Computed values

Compound; Method; Result
CaMoO4 (001) (I4_1/a)/Y2MoO6 (010) (C2/c) stack; r²SCAN+rVV10 with HSE06 band edges; "Ev(CaMoO4) - Ev(Y2MoO6) -0.850 eV; Ec(CaMoO4) - Ec(Y2MoO6) 0.638 eV"
KF (100) (Fm-3m)/MnTiO3 (0001) (R-3) stack; r²SCAN+rVV10 with HSE06 band edges; "Ev(KF) - Ev(MnTiO3) -3.91 eV; Ec(KF) - Ec(MnTiO3) 1.13 eV"
NiO (100) (Fm-3m)/CuCrO2 (1-102) (R-3m) stack; r²SCAN+rVV10 with HSE06 band edges; "Ev(NiO) - Ev(CuCrO2) -1.01 eV; Ec(NiO) - Ec(CuCrO2) 0.362 eV"
Fm-3m MgS(100) on Cmce Bi2TeO6(010); r²SCAN+rVV10 with HSE06 band edges; "Ev(MgS) - Ev(Bi2TeO6) 0.691 eV; Ec(MgS) - Ec(Bi2TeO6) 1.56 eV"
MoS2 (0001) (P6_3/mmc)/Cu3NbS4 (110) (P-43m) stack; r²SCAN+rVV10 with HSE06 band edges; "Ev(MoS2) - Ev(Cu3NbS4) -0.323 eV; Ec(MoS2) - Ec(Cu3NbS4) -1.46 eV"
BeF2 (10-10) (P3_121)/P2O5 (100) (Pnma) stack; r²SCAN+rVV10 with HSE06 band edges; "Ev(BeF2) - Ev(P2O5) -1.48 eV; Ec(BeF2) - Ec(P2O5) 1.98 eV"
AlGaAs2 (112) (P-4m2) [zincblende (110)]/MgAl2O4 (110) (Fd-3m) stack; r²SCAN+rVV10 with HSE06 band edges; "Ev(AlGaAs2) - Ev(MgAl2O4) 3.90 eV; Ec(AlGaAs2) - Ec(MgAl2O4) -1.62 eV"
Pm-3m SrTiO3(100) on Pca21 Bi2MoO6(100); r²SCAN+rVV10 with HSE06 band edges; "Ev(SrTiO3) - Ev(Bi2MoO6) 0.0528 eV; Ec(SrTiO3) - Ec(Bi2MoO6) 0.343 eV"
NaBr (100) (Fm-3m)/Ge (100) (Fd-3m) stack; r²SCAN+rVV10 with HSE06 band edges; "Ev(NaBr) - Ev(Ge) -3.31 eV; Ec(NaBr) - Ec(Ge) 1.36 eV"
ZnWO4 (010) (P2/c)/MgWO4 (010) (P2/c) stack; r²SCAN+rVV10 with HSE06 band edges; "Ev(ZnWO4) - Ev(MgWO4) 0.0487 eV; Ec(ZnWO4) - Ec(MgWO4) -0.417 eV"
CaTe (100) (Fm-3m)/SrCaSn (100) (Pnma) stack; r²SCAN+rVV10 with HSE06 band edges; "Ev(CaTe) - Ev(SrCaSn) -1.87 eV; Ec(CaTe) - Ec(SrCaSn) -0.469 eV"
Fm-3m CaS(100) on P4/nmm ThOS(001); r²SCAN+rVV10 with HSE06 band edges; "Ev(CaS) - Ev(ThOS) 0.131 eV; Ec(CaS) - Ec(ThOS) 1.68 eV"
Fm-3m LiBr(100) on I-42d CuBSe2(101); r²SCAN+rVV10 with HSE06 band edges; "Ev(LiBr) - Ev(CuBSe2) -2.69 eV; Ec(LiBr) - Ec(CuBSe2) 1.10 eV"
SrS (100) (Fm-3m)/BN (0001) (P6_3/mmc) stack; r²SCAN+rVV10 with HSE06 band edges; "Ev(SrS) - Ev(BN) 1.72 eV; Ec(SrS) - Ec(BN) -0.383 eV"
R-3m KLaO2(10-14) on Fm-3m BaF2(110), fit 3; r²SCAN+rVV10 with HSE06 band edges; "Ev(KLaO2) - Ev(BaF2) 3.67 eV; Ec(KLaO2) - Ec(BaF2) -0.0364 eV"
AlF3 (0001) (R-3c)/MoS2 (0001) (P6_3/mmc) stack; r²SCAN+rVV10 with HSE06 band edges; "Ev(AlF3) - Ev(MoS2) -8.82 eV; Ec(AlF3) - Ec(MoS2) 0.481 eV"
BaZrO3 (100) (Pm-3m)/PdS (001) (P4_2/m) stack; r²SCAN+rVV10 with HSE06 band edges; "Ev(BaZrO3) - Ev(PdS) -1.23 eV; Ec(BaZrO3) - Ec(PdS) 2.57 eV"
GeO2 (110) (P4_2/mnm)/Ga2O3 (100) (C2/m) stack; r²SCAN+rVV10 with HSE06 band edges; "Ev(GeO2) - Ev(Ga2O3) -2.18 eV; Ec(GeO2) - Ec(Ga2O3) -2.60 eV"
SrO (100) (Fm-3m)/CsAgO (110) (I4/m) stack, fit 2; r²SCAN+rVV10 with HSE06 band edges; "Ev(SrO) - Ev(CsAgO) -0.0584 eV; Ec(SrO) - Ec(CsAgO) 1.98 eV"
LaOBr (001) (P4/nmm)/BiOI (001) (P4/nmm) stack; r²SCAN+rVV10 with HSE06 band edges; "Ev(LaOBr) - Ev(BiOI) -0.417 eV; Ec(LaOBr) - Ec(BiOI) 2.60 eV"
MgPSe3 (0001) (R-3)/LiO (0001) (P6_3/mmc) stack; r²SCAN+rVV10 with HSE06 band edges; "Ev(MgPSe3) - Ev(LiO) -1.64 eV; Ec(MgPSe3) - Ec(LiO) -3.00 eV"
Fm-3m ThO2(110) on P4mm BaTiO3(110); r²SCAN+rVV10 with HSE06 band edges; "Ev(ThO2) - Ev(BaTiO3) -0.0209 eV; Ec(ThO2) - Ec(BaTiO3) 2.73 eV"
SrTiO3 (100) (Pm-3m)/CuAlTe2 (001) (I-42d) stack; r²SCAN+rVV10 with HSE06 band edges; "Ev(SrTiO3) - Ev(CuAlTe2) 0.168 eV; Ec(SrTiO3) - Ec(CuAlTe2) 1.39 eV"
Ba4Sb2O (001) (I4/mmm)/GeSe (001) (Pnma) stack; r²SCAN+rVV10 with HSE06 band edges; "Ev(Ba4Sb2O) - Ev(GeSe) 0.506 eV; Ec(Ba4Sb2O) - Ec(GeSe) 0.130 eV"